Calculated properties

With r2SCAN, we obtain for cubic Au1 In1 Ti1 (space group F-43m) a ΔE_f of -0.38 eV atom⁻¹.
Calculations on tetragonal Ge1 Mn8 (space group I4/mmm) with r2SCAN yield a ΔE_f of -0.04 eV atom⁻¹.
Calculations on tetragonal Ca4 La1 Pd15 (space group P4/mmm) with r2SCAN yield a ΔE_f of -0.58 eV atom⁻¹.
With PBEsol, we obtain for α-BiAsO4 a ΔE_f of -1.37 eV atom⁻¹. Measurements on BiAsO4 (phase not stated) find a formation enthalpy of -795.21 kJ/mol (298.15 K).
Calculations on orthorhombic Au1 Ir1 Ta1 (space group Pnma) with r2SCAN yield a ΔE_f of -0.38 eV atom⁻¹.
Calculations on Ta3B4 (space group Immm) with r2SCAN yield a ΔE_f of -0.83 eV atom⁻¹.
Calculations on rhombohedral Ge1 O3 Sn1 (space group R-3) with r2SCAN+rVV10 yield a ΔE_f of -1.72 eV atom⁻¹.
With r2SCAN, we obtain for triclinic Mo5 Re1 Sb1 Te7 (space group P1) a ΔE_f of -0.22 eV atom⁻¹.
Calculations on orthorhombic In11 Mn1 O48 W12 (space group Cmmm) with r2SCAN+U yield a ΔE_f of -2.08 eV atom⁻¹.
With r2SCAN, we obtain for hexagonal Ac1 In1 O3 (space group P6_3cm) a ΔE_f of -2.71 eV atom⁻¹.
With r2SCAN, we obtain for triclinic As9 Bi7 O24 (space group P1) a ΔE_f of -1.33 eV atom⁻¹.
Calculations on rhombohedral Ba3 O1 Si1 (space group R-3c) with r2SCAN+rVV10 yield a ΔE_f of -1.44 eV atom⁻¹.
Calculations on pyroxene-type BiGaO3 with r2SCAN yield a ΔE_f of -1.69 eV atom⁻¹.
Calculations on W2NiPt3 (space group P21/m) with r2SCAN yield a ΔE_f of -0.27 eV atom⁻¹.
Calculations on tetragonal Na2 P4 Ru4 Y1 (space group I4/mmm) with r2SCAN yield a ΔE_f of -0.87 eV atom⁻¹.
Calculations on orthorhombic O30 U1 W9 (space group Pmma) with HSE06 yield a ΔE_f of -2.20 eV atom⁻¹.
With r2SCAN+rVV10, we obtain for rhombohedral As1 Br1 Mo6 Te6 (space group R-3) a ΔE_f of -0.26 eV atom⁻¹.
With optB86b-vdW, we obtain for orthorhombic Cl1 Ga1 O1 (space group Pca2_1) a ΔE_f of -1.66 eV atom⁻¹.
Calculations on orthorhombic O1 Sn1 Ti8 (space group C222_1) with PBEsol yield a ΔE_f of -0.70 eV atom⁻¹.
With r2SCANh, we obtain for monoclinic K12 S29 Te1 Ti12 (space group C2) a ΔE_f of -1.56 eV atom⁻¹.
Calculations on monoclinic As4 K5 (space group P2_1/c) with PBEsol yield a ΔE_f of -0.35 eV atom⁻¹. Experimentally, As4 K5 (C2/m) has a formation enthalpy of -452.7 kJ/mol, or -0.5213 eV/atom (298 K).
With r2SCAN, we obtain for tetragonal F2 O8 Zn9 (space group P-4m2) a ΔE_f of -1.75 eV atom⁻¹.
Calculations on Hf24In7Ga8B24 (space group P321) with r2SCAN yield a ΔE_f of -0.75 eV atom⁻¹.
With r2SCAN+rVV10, we obtain for triclinic As4 Be3 I4 Zn5 (space group P1) a ΔE_f of -0.34 eV atom⁻¹.
With HSE06, we obtain for monoclinic As2 O5 (space group C2/c) a ΔE_f of -1.09 eV atom⁻¹. Measurements on As2 O5 (P212121) find a formation enthalpy of -1.369 eV/atom.
With r2SCAN, we obtain for cubic Ge1 Pt1 Si1 (space group F-43m) a ΔE_f of -0.32 eV atom⁻¹.
Calculations on hexagonal Ag2 Au3 K1 (space group P6/mmm) with r2SCAN yield a ΔE_f of -0.19 eV atom⁻¹.
With r2SCAN+U, we obtain for monoclinic Ga1 O48 W12 Y11 (space group Cm) a ΔE_f of -2.83 eV atom⁻¹.
Calculations on NbFeOsAl (space group F-43m) with r2SCANh yield a ΔE_f of -0.37 eV atom⁻¹.
With r2SCAN, we obtain for monoclinic Ge2 Ni3 Si1 (space group P2_1/c) a ΔE_f of -0.32 eV atom⁻¹.
With r2SCAN+rVV10, we obtain for trigonal Cs1 Cu6 (space group P-3m1) a ΔE_f of 0.09 eV atom⁻¹.
Calculations on orthorhombic Fe1 Si1 Ti1 (space group Pnma) with r2SCAN yield a ΔE_f of -0.65 eV atom⁻¹.